First-principles data

Q: What does DFT-PBEsol give for a (112̄0) slab of ordered Mg₀.₂Cd₀.₂Zn₀.₆Te in R3m (6.6 Å thick film)?
A: The electron affinity is 3.68 eV.

Task: estimate the r2SCAN+D3(BJ) result for a neutral missing silver atom (2-fold site) in Ag3 F12 Sb1 in P1̄ (32-atom supercell, elemental reference states).
Answer: formation energy 3.38 eV

Q: What does DFT-HSE06 give for ordered InP₀.₃₇₅As₀.₆₂₅ in P3m1?
A: The calculated widest gap near the Fermi level is 0.686 eV and the calculated gap between filled and empty levels is 0.686 eV.

Task: estimate the r2SCAN+rVV10 result for Ge2Bi3SbSe8 in Pm.
Answer: hole mass (harmonic mean over directions) 0.336 m_e and energy of mixing from GeBi2Se4 and GeSb2Se4 in the R3m structure 1.053 meV/atom